Calculated properties

Task: estimate the PBEsol on HSE06 geometries result for a complex of a Si monovacancy and Si-site C (V(Si)–C(Si)) in quartz (SiO₂) (No. 154) (charge -3, spin 1/2, about C1 symmetry, nucleus: Si with 4 O at 1.60 to 1.62 Å, part of the defect, 4.0 Å from the atom with the most spin) (remark: HSE06, which gave the structure, may spread the hole too far; the isotropic part lacks core polarization).
Answer: ²⁹Si a_iso 0.06 MHz and A_dip(²⁹Si) (A∥ = A_iso + 2A_dip) -0.20 MHz